Computed values

| crystal | symmetry | case | theory | result |
|---|---|---|---|---|
| B2 AuZn | Pm-3m | +4.5% shear strain between [001] and [110] | DFT-LDA | DOS within ~0.2 eV of EF 0.230 states/eV per atom; average Fermi velocity 15.15 10⁵ m/s; total energy per atom referenced to zero strain 6.301 meV atom⁻¹; shear stress τ 2.827 GPa |
| Ca3Pt3CdPb | R-3m | - | DFT (PBEsol) | DOS within ~0.2 eV of EF 0.430 states/eV per atom |
| ZrWMo | Imma | -0.5% isotropic strain within the (001) plane | vdW-DF-C09 | DOS within ~0.2 eV of EF 0.505 states/eV per atom; total energy per atom referenced to zero strain 0.798 meV atom⁻¹; average in-plane stress (tensile positive) -1.430 GPa |
| Hf2Zr2WC5 | R-3m | -0.5% biaxial strain in the (0001) plane | DFT (PBE) | DOS within ~0.2 eV of EF 0.218 states/eV per atom |
| In3Te4 | R-3m | +1.6% isotropic strain within the (0001) plane | PBE+D3(BJ) | DOS within ~0.2 eV of EF 0.255 states/eV per atom; total energy per atom referenced to zero strain 3.454 meV atom⁻¹; average in-plane stress (tensile positive) 1.121 GPa |
| WCoPtNi | Pmmm | - | DFT (PBEsol) | DOS within ~0.2 eV of EF 1.318 states/eV per atom; average Fermi velocity 2.241 10⁵ m/s |
| AlCu | P4/mmm | - | BLYP | DOS within ~0.2 eV of EF 0.324 states/eV per atom; average Fermi velocity 10.11 10⁵ m/s |
| scandium mononitride | Fm-3m | in the TiN lattice | DFT (PBE) | DOS within ~0.2 eV of EF 0.040 states/eV per atom |
| FePdCo2 | I4/mmm | - | WC | DOS within ~0.2 eV of EF 1.006 states/eV per atom; average Fermi velocity 3.134 10⁵ m/s; spin polarization ratio near the Fermi energy -70.59 %; largest local spin magnetic moment μ_spin 2.793 μB |
| W3Mn | Pm-3n | in the W3Re lattice | DFT (PBEsol) | DOS within ~0.2 eV of EF 0.971 states/eV per atom; spin polarization ratio near the Fermi energy 45.20 %; largest local spin magnetic moment μ_spin 0.928 μB |
| Ag2CoSn | F-43m | - | DFT (PBEsol) | DOS within ~0.2 eV of EF 0.717 states/eV per atom; average Fermi velocity 4.293 10⁵ m/s; spin polarization ratio near the Fermi energy -41.17 %; largest local spin magnetic moment μ_spin 0.900 μB |
| GeSi3C3Sn | P3m1 | - | rev-vdW-DF2 | DOS within ~0.2 eV of EF 0.225 states/eV per atom |
| Sn2CGe | P63mc | - | LAK | DOS within ~0.2 eV of EF 0.148 states/eV per atom |
| Hf3NbSe8 | - | 2D slab | DFT (PBE) | DOS within ~0.2 eV of EF 0.382 states/eV per atom |
| rhenium ditelluride | - | 2D slab | DFT (PBE) | DOS within ~0.2 eV of EF 0.678 states/eV per atom |
| LaYV2O6 | P-3m1 | - | r2SCAN meta-GGA | DOS within ~0.2 eV of EF 0.358 states/eV per atom; spin polarization ratio near the Fermi energy 99.98 %; largest local spin magnetic moment μ_spin 1.502 μB |